Calculations on an O atom (bonded to 2 In and 2 Zn; 3.54 Å from the defect) at an O vacancy (charge +2; the missing O was bonded to 3 In; nearest metals In at 2.1 Å, In at 2.2 Å, In at 2.6 Å, In at 2.7 Å and Zn at 3.6 Å) in amorphous In-Ga-Zn oxide (In:Ga:Zn = 3:1:2) with r²SCAN (remark: not checked against measurements; a learned potential made the glass; without the cell's charged background, about 0.2 eV higher per unit of positive charge; with the core hole its sign may differ) yield a ΔE$_B$(O 1s, initial state) with respect to the pristine-film O average of -0.17 eV and an initial-state contribution to the O 1s binding energy shift, referenced to the same atom with no defect present of 0.05 eV. Calculations on gas-phase ligand exchange between RhCl3 and Si2H6 to form RhHCl2 and SiH3SiH2Cl with PBE0-D3(BJ)//ωB97X-D3(BJ) (remark: not checked against measurements; a ground state's spin is unsure) yield an enthalpy change of the reaction at 298 K of -111.0 kJ mol⁻¹. Calculations on an O atom (neighbours Zn at 1.94 Å (which has 4 O), Zn at 1.97 Å (4 O), In at 2.13 Å (6 O); 2.43 Å from the defect) at an O vacancy (charge +2; the missing O was bonded to 4 In; nearest metals In at 2.1 Å, In at 2.3 Å, In at 2.3 Å, In at 2.6 Å and Zn at 3.0 Å) in amorphous indium-zinc oxide (1:1 In:Zn) with HSE06 ΔSCF on r²SCAN geometries (remark: not checked against measurements; a learned potential made the glass; without the cell's charged background, about 0.2 eV higher per unit of positive charge) yield an O 1s chemical shift in binding energy, referenced to the average of all O sites in the defect-free film of -0.70 eV. Calculations on the gas-phase ion-pair formation e⁻ + ZrOF → ZrO⁺ + F⁻ + e⁻ with ωB97M-V//ωB97X-D3(BJ) (remark: not checked against measurements) yield a 0 K thermochemical threshold energy of 9.62 eV. Calculations on an isolated neutral Si–Zr atom pair (lowest electronic state found, relative to the separate atoms) with scalar-relativistic ωB97M-V (remark: not checked against measurements) yield an interaction energy ΔE$_{int}$ at 1.8 Å of 0.818 eV, an interaction energy ΔE$_{int}$ at 2 Å of -1.518 eV and an interaction energy ΔE$_{int}$ at 2.2 Å of -2.186 eV. Calculations on randomly placed N vacancies in HfN in Fm-3m (12.0 per 100 lattice sites, or 24% of the N sites) with PBEsol yield a typical spacing from one nitrogen atom to the closest other nitrogen atom of 3.14 Å, a typical distance d(N–Hf) to the closest Hf atom of 2.20 Å and a typical spacing from one hafnium atom to the closest other hafnium atom of 3.11 Å. Calculations on Al on Si's site in ZrSiO4 in I41/amd (charge -1, atom: Si with 4 O at 1.62 to 1.63 Å, 3.6 Å from the defect) with PBEsol ΔSCF on r²SCAN geometries (remark: such values missed their lab check; the frozen core may make Si's shifts 10 to 20% too large) yield a ΔBE(Si 2p) vs. defect-free bulk of -0.24 eV. Calculations on a PO adsorbate on γ-phase TiAl(110) with Al termination with rev-vdW-DF2 yield a net Bader charge of the adsorbate of -2.06 e, a work-function difference between the surface with and without the adsorbate, one adsorbate per 1.37 nm² of 0.02 eV and a largest harmonic frequency of the adsorbed species of 497 cm-1.